Calculated properties

When Ca3InAl (Cmcm) is calculated with DFT (r2SCAN), the average QTAIM atomic volume of Ca is 18.1 Å3, the average QTAIM atomic volume of In is 49.6 Å3 and the average QTAIM atomic volume of Al is 46.9 Å3.
We ran r2SCAN+rVV10 on Tl2CaCeSe4 (P2/m) and found that its average QTAIM atomic volume of Tl is 30.9 Å3, its average QTAIM atomic volume of Ca is 13.9 Å3, its average QTAIM atomic volume of Ce is 19.8 Å3 and its average QTAIM atomic volume of Se is 34.7 Å3.
When Ti2NiRh2 (Cmc21) is calculated with DFT (r2SCAN), the average QTAIM atomic volume of Ti is 9.5 Å3, the average QTAIM atomic volume of Ni is 14.3 Å3 and the average QTAIM atomic volume of Rh is 18.5 Å3.
We ran DFT (r2SCAN) on CaHfIr2 (P4/mmm) and found that its average QTAIM atomic volume of Ca is 12.4 Å3, its average QTAIM atomic volume of Hf is 11.8 Å3 and its average QTAIM atomic volume of Ir is 25.0 Å3.
When Sc2FePtC (P4/mmm) is calculated with DFT (r2SCAN), the average QTAIM atomic volume of Sc is 10.1 Å3, the average QTAIM atomic volume of Fe is 13.6 Å3, the average QTAIM atomic volume of Pt is 28.7 Å3 and the average QTAIM atomic volume of C is 12.7 Å3.
We ran DFT (r2SCAN) on ZrBi (Cmcm) and found that its average QTAIM atomic volume of Zr is 18.5 Å3 and its average QTAIM atomic volume of Bi is 32.3 Å3.
When Pt2AsTe (P-6m2) is calculated with DFT (r2SCAN), the average QTAIM atomic volume of Pt is 19.7 Å3, the average QTAIM atomic volume of As is 18.2 Å3 and the average QTAIM atomic volume of Te is 22.0 Å3.
We ran r2SCAN+U on Na2LaPuO6 (P21/c) and found that its average QTAIM atomic volume of Na is 8.6 Å3, its average QTAIM atomic volume of La is 19.1 Å3, its average QTAIM atomic volume of Pu is 13.0 Å3 and its average QTAIM atomic volume of O is 15.8 Å3.
We ran DFT (r2SCAN) on YNi4Sn6 (I-42m) and found that its average QTAIM atomic volume of Y is 16.6 Å3, its average QTAIM atomic volume of Ni is 14.3 Å3 and its average QTAIM atomic volume of Sn is 23.2 Å3.
When CsPuSnI6 (P312) is calculated with r2SCAN+U, the average QTAIM atomic volume of Cs is 42.5 Å3, the average QTAIM atomic volume of Pu is 23.2 Å3, the average QTAIM atomic volume of Sn is 25.5 Å3 and the average QTAIM atomic volume of I is 55.6 Å3.
When Mn3Pd20P6 (Fm-3m) is calculated with DFT (r2SCAN), the average QTAIM atomic volume of Mn is 12.9 Å3, the average QTAIM atomic volume of Pd is 16.1 Å3 and the average QTAIM atomic volume of P is 11.8 Å3.
We ran DFT (r2SCAN) on Ba2Pt4In3Sb (P-4m2) and found that its average QTAIM atomic volume of Ba is 25.7 Å3, its average QTAIM atomic volume of Pt is 27.3 Å3, its average QTAIM atomic volume of In is 19.8 Å3 and its average QTAIM atomic volume of Sb is 24.1 Å3.
When YIr4Sn6 (I-42m) is calculated with DFT (r2SCAN), the average QTAIM atomic volume of Y is 16.4 Å3, the average QTAIM atomic volume of Ir is 23.3 Å3 and the average QTAIM atomic volume of Sn is 21.1 Å3.
We ran r2SCAN+rVV10 on SrAu2Bi2 (I4/mmm) and found that its average QTAIM atomic volume of Sr is 21.3 Å3, its average QTAIM atomic volume of Au is 29.1 Å3 and its average QTAIM atomic volume of Bi is 29.2 Å3.
When Li2Ag4InGa (P4/mmm) is calculated with DFT (r2SCAN), the average QTAIM atomic volume of Li is 3.5 Å3, the average QTAIM atomic volume of Ag is 22.2 Å3, the average QTAIM atomic volume of In is 21.4 Å3 and the average QTAIM atomic volume of Ga is 16.3 Å3.
When HfBe13 (Fm-3c) is calculated with DFT (r2SCAN), the average QTAIM atomic volume of Hf is 14.6 Å3 and the average QTAIM atomic volume of Be is 8.4 Å3.